DFT results

Calculations on an additional gold atom in the amorphous SiO₂ matrix (charge +1, mean over cells' lowest sites) with r2SCAN (remark: this method missed its lab check; a learned potential made the glass) yield a distance from Au to its nearest atom of 2.10 Å.